Crystal & Symmetry & Method & Result \\
\hline
Ca2ScGaO5 & Pnma & HSE06 & calculated band gap 4.5 eV \\
Ni₃Lu & Pm-3m & r²SCAN & density 10.92 g/cm³; energy above competing phases 135 meV/atom; cohesive energy 4.84 eV/atom; states at Fermi level 0.77 per eV per atom \\
chalcopyrite-type LiPN₂ & - & r²SCAN & density 2.95 g/cm³; energy above competing phases -213 meV/atom; cohesive energy 4.59 eV/atom \\
(10-10)-oriented Zr₅CSb₃ surface & P6₃/mcm & the study of adsorption in HSE06+D4 (starting from r²SCAN's structures) & adsorption energy of H by HSE06+D4 -1.06 eV \\